DFT results

With DFT-PBEsol, we obtain for P replacing Si at the (112)[1$\bar{1}$0] STGB in C11b WSi$_{2}$ (area per solute atom of 0.82 nm²) (remark: not checked against measurements; the solute relaxes over 1 Å off that site) a segregation energy at the most stable site, relative to a substitutional site in bulk WSi$_{2}$ (negative = favorable segregation) of -0.82 eV.